YIr₂Be₂ (I4/mmm); DFT-r2SCAN; net spin moment: 0.00 μB per atom
LiNiCuGe (F-43m); DFT-r2SCAN; net spin moment: 0.00 μB per atom
hexagonal cadmium(II) selenide; DFT-PBE; net spin moment: 0.00 μB per atom
Tl₇Fe₂O₂Cl₈ (P4/mmm); DFT-r2SCAN; net spin moment: 0.00 μB per atom
Rh₃Zn (Pm3̄m); DFT-r2SCAN; net spin moment: 0.00 μB per atom
NaPdZr₂F₁₁ (C2/m); DFT-PBE; net spin moment: 0.00 μB per atom
Y2RuGa3 (R-3m); DFT-r2SCAN; net spin moment: 0.00 μB per atom
LaHSe (P63/mmc); DFT-PBE; net spin moment: 0.00 μB per atom
Nb₃O₆N (Imm2); DFT-r2SCAN; net spin moment: 0.00 μB per atom
dirubidium chromium tetrachloride (P2₁/c); r²SCAN+rVV10; net spin moment: 0.00 μB per atom
LaCoZn2 (Cmcm); DFT-PBE; net spin moment: 0.00 μB per atom
NaWF6 (Immm); r²SCAN+U (remark: the magnetic order is undecided); net spin moment: 0.12 μB per atom
cesium hexachlorobismuthate(III) (R3̄c); r²SCAN+rVV10; net spin moment: 0.00 μB per atom
TiHg (P4/mmm); DFT-r2SCAN; net spin moment: 0.00 μB per atom
KNaLaTaO₅ (P4/nmm); DFT-r2SCAN; net spin moment: 0.00 μB per atom
Cs12Cr5O16F7 (R-3m); r²SCAN+U (remark: the magnetic order is undecided); net spin moment: 0.07 μB per atom